Calculated properties

| Compound | Symmetry | System | Theory | Result | experimental value |
|---|---|---|---|---|---|
| Hf8C5 | R-3m | - | SevenNet-l3i5 (machine-learned potential) | average volume per atom 15.5 Å^3/atom | - |
| Ta2WPtSi2Ge2 | Pm | - | revPBE | density of states within about 0.4 eV of the Fermi energy 0.601 states/eV per atom | - |
| demicheleite-(I) (bismuth sulfide iodide) | - | (010) surface, film thickness 6.2 Å | r2SCAN meta-GGA | E_vac − E_VBM 5.80 eV | BiSI (Pnma): ionisation energy = 6.1 eV (approximate; BiOI contamination observed on sample surface) |
| Ni2SeS | P-6m2 | (11-20) surface, 7.1 Å film | CHGNet 0.3.0 (machine-learned potential) | γ_surf -0.10 J m⁻² | - |